W2IrPtNi2 (space group No. 99), lattice parameters set to W2CoPtNi2 values; DFT-PBEsol; B0: 368 GPa
LaNi2In (space group P63/mmc); SevenNet-l3i5 (machine-learned potential); B0: 73 GPa
Ti2TaNbCo2Al10 (space group No. 139); MACE-MPA-0 (machine-learned potential) (remark: doubtful: this method may have relaxed the cell to another structure than the given one); B0: 130 GPa
Sc6Al2O (space group No. 225); vdW-DF2; B0: 76 GPa
HfIrNi (space group No. 63); DFT-r2SCAN; B0: 216 GPa
Li2SiSeO6 (space group No. 146); PET-OMat-S (machine-learned potential); B0: 94 GPa
Ti3Te4 (space group P63/m); DFT (LDA); B0: 56 GPa
SrY2F8 (space group No. 123); DFT-PBEsol; B0: 72 GPa
Pt2Cu3 (space group R-3m); PET-OMat-S (machine-learned potential); B0: 181 GPa
AcOH (space group No. 166); GAM; B0: 70 GPa
RuW3Ni2Ag2Al8 (space group No. 69), lattice parameters set to RuW3Ni2Cu2Al8 values; DFT-r2SCAN; B0: 207 GPa
Ti4CoAu (space group No. 123); EAM (force field) (remark: doubtful: it relaxed to a cell whose proportions differ from the given one's by over 8%); B0: 117 GPa